Calculated properties

When trigonal AcMn2O6 (space group No. 162) is calculated with r2SCAN+U, the net moment is 0.6 μB/atom.
We ran r2SCAN on orthorhombic Co3La6Mg (space group No. 36) and found that its net moment is 0.0 μB/atom.
We ran r2SCAN+U on CaNiP2O7 (space group P21/c) and found that its net moment is 0.0 μB/atom.
We ran r2SCAN on C15 Laves phase CeMg2 and found that its net moment is 0.0 μB/atom.